DFT results

| Compound | System | Method | Length of the new W-O bond in the product [Å] |
|---|---|---|---|
| α-cristobalite SiO2(101) at a hydroxyl coverage of 4.9 nm⁻² (one OH per silanol Si) | reaction O-WF5* + AcOH → O-WF4(OAc)* + HF (co-reactant's ligand exchange; following O-H* + WF6 → O-WF5* + HF; the grafted W is bonded to one O of the surface), 1.63 nm² cell | r²SCAN+rVV10 | 1.87 |